Computed values

Q: What does HISS give for Zr6In2N (Fm-3m)?
A: The calculated bandgap is 0.00 eV.

Q: What does DFT (PBEsol) give for PPdSc (F-43m)?
A: The calculated bandgap is 0.61 eV.

Task: estimate the HSE06 hybrid DFT result for BeHSbSr (P3m1) (+1.5% uniaxial strain along [0001]).
Answer: calculated bandgap 1.93 eV

Q: What does evGW0@r2SCAN give for CsBeAs (P4/nmm)?
A: The calculated bandgap is 1.39 eV.

Task: estimate the vdW-DF2 result for ZrMoTe4 (Pmmn).
Answer: calculated bandgap 0.00 eV

Task: estimate the HSE06 hybrid DFT result for Cd4MgSe5TeZn (Cm) (-3% biaxial strain in the (001) plane).
Answer: calculated bandgap 1.57 eV

Task: estimate the HSE06 hybrid DFT result for ordered InSn0.5Ge0.5Te2 (P2/m).
Answer: calculated bandgap 0.00 eV

Task: estimate the HISS result for Ni3Ti5 (P4/mmm) (on the lattice of Ti5Ir3).
Answer: calculated bandgap 0.00 eV